DFT results

Within r²SCAN+U, CuNiV4O12 in C2, No. 5 is found to have a phonon free energy at 50 K of 74 meV per atom, a phonon free energy at 100 K of 72 meV per atom, a phonon free energy at 200 K of 62 meV per atom, a phonon free energy at 298 K of 45 meV per atom, a phonon free energy at 600 K of -42 meV per atom and a phonon free energy at 1000 K of -211 meV per atom.

Within r2SCAN meta-GGA, CuCd2GaS4 in Cm, No. 8 is found to have a phonon free energy at 50 K of 34 meV per atom, a phonon free energy at 100 K of 29 meV per atom, a phonon free energy at 200 K of 9 meV per atom, a phonon free energy at 298 K of -22 meV per atom, a phonon free energy at 600 K of -157 meV per atom and a phonon free energy at 1000 K of -396 meV per atom.

Ba2Zn2O2TeSe in P3m1 was studied in r2SCAN meta-GGA, where its phonon free energy at 50 K equals 32 meV per atom, its phonon free energy at 100 K equals 27 meV per atom, its phonon free energy at 200 K equals 6 meV per atom, its phonon free energy at 298 K equals -27 meV per atom, its phonon free energy at 600 K equals -168 meV per atom and its phonon free energy at 1000 K equals -413 meV per atom.

MgMnTiS4 in Imma, No. 74 was studied in r2SCAN meta-GGA, where its phonon free energy at 50 K equals 39 meV per atom, its phonon free energy at 100 K equals 37 meV per atom, its phonon free energy at 200 K equals 22 meV per atom, its phonon free energy at 298 K equals -3 meV per atom, its phonon free energy at 600 K equals -120 meV per atom and its phonon free energy at 1000 K equals -335 meV per atom.

Within r²SCAN+rVV10, TiSe5 in Cmcm, No. 63 is found to have a phonon free energy at 50 K of 29 meV per atom, a phonon free energy at 100 K of 24 meV per atom, a phonon free energy at 200 K of 3 meV per atom, a phonon free energy at 298 K of -29 meV per atom, a phonon free energy at 600 K of -170 meV per atom and a phonon free energy at 1000 K of -416 meV per atom.

PtAg3 in Pm-3m was studied in r2SCAN meta-GGA, where its phonon free energy at 50 K equals 20 meV per atom, its phonon free energy at 100 K equals 14 meV per atom, its phonon free energy at 200 K equals -12 meV per atom, its phonon free energy at 298 K equals -50 meV per atom, its phonon free energy at 600 K equals -210 meV per atom and its phonon free energy at 1000 K equals -483 meV per atom.

Within r2SCAN meta-GGA, Pb2OF2 in P42/nmc is found to have a phonon free energy at 50 K of 32 meV per atom, a phonon free energy at 100 K of 27 meV per atom, a phonon free energy at 200 K of 5 meV per atom, a phonon free energy at 298 K of -28 meV per atom, a phonon free energy at 600 K of -169 meV per atom and a phonon free energy at 1000 K of -416 meV per atom.

Within r2SCAN meta-GGA, AgCuSbO4 in Imma, No. 74 is found to have a phonon free energy at 50 K of 61 meV per atom, a phonon free energy at 100 K of 58 meV per atom, a phonon free energy at 200 K of 46 meV per atom, a phonon free energy at 298 K of 27 meV per atom, a phonon free energy at 600 K of -70 meV per atom and a phonon free energy at 1000 K of -254 meV per atom.